Crystal	Space group	Case	Method	Remark	Result
conversion of Al(CH3CH(CH2)CH3)3* and RuCl4* into Al(CH3CH(CH2)CH3)3Cl* and RuCl3* on aluminum/ruthenium-terminated RuAl(110)	-	-	rev-vdW-DF2	this method missed its lab check; only an estimate, as no saddle converged; further bonds break past the saddle	activation barrier from the separately adsorbed reactants 1.64 eV
2H-WS2	P6_3/mmc	(Mo_W + H_i) complex, 2H polytype, at the measured lattice, charge -1, atom: S with 1 H at 1.45 Å, 2 W at 2.42 to 2.43 Å and 1 Mo at 2.73 Å, 1.4 Å from the defect	r2SCAN ΔSCF	such values missed their lab check, which had only other elements	core-level S 2p binding-energy shift (relative to the perfect crystal) -0.14 eV; initial-state part of the S 2p shift (relative to the perfect crystal) -0.18 eV; final-state (screening) part of the S 2p shift (relative to the perfect crystal) 0.04 eV
wurtzite AlN	P63mc	Ga on Al's site next to Ga on Al's site, charge 0, atom: N with 2 Al at 1.87 Å and 2 Ga at 1.94 to 1.95 Å, 1.9 Å from the defect	r2SCAN ΔSCF	such values missed their lab check	core-level N 1s binding-energy shift (relative to the perfect crystal) 0.10 eV; initial-state part of the N 1s shift (relative to the perfect crystal) 0.37 eV; final-state (screening) part of the N 1s shift (relative to the perfect crystal) -0.27 eV
ordered In0.5Al0.5P	P-4m2	point defect Sc_In	r2SCAN with HSE06 band edges	-	only stable charge 0.00 e